Computed values

At the PBEsol ΔSCF on r2SCAN+rVV10 geometries level, a Cl atom (bonded to Mo; Cl-Mo 2.28 Å) of intact adsorbed MoOCl4 on bare monoclinic-phase ZrO₂ (1̄11) substrate (θ = 0.75 nm⁻²) (remark: not checked against measurements; partly dissociated, with a bond stretched by over 18%) shows a Cl 2p3/2 BE shift (reference: Cl attached to Mo in MoOCl₄ vapor) of -1.73 eV.